heavily doped InP (F-43m) with 1.56% substitution of In by Tl ([Tl] = 3.1×10²⁰ cm⁻³), periodic array of neutral dopants, at the undoped r2SCAN+rVV10 lattice, site symmetry -43m by DFT-r2SCAN (remark: not checked against measurements) → mean nearest-neighbor distance of Tl 2.593 Å, displacement of Tl from the lattice site 0.00 Å, mean nearest-neighbor distance of the replaced atom in the undoped host 2.549 Å